Computed values

Crystal	Case	Method	Remark	Fermi-referenced Rh 3d5/2 XPS binding energy calibrated to a single measured peak [eV]	Rh 3d5/2 BE shift from the substrate signal [eV]
clean Rh(111) surface	surface Rh atom (bonded to 9 Rh, and to 2 C of the adsorbate; 0.1 Å above the adsorbate-free surface's top heavy atom; one of 2 alike) beside intact adsorbed aniline, coverage 1.01 per nm²	RPBE ΔSCF on r2SCAN+rVV10 geometries	its lab check passed, but had no case like this	307.16	-0.06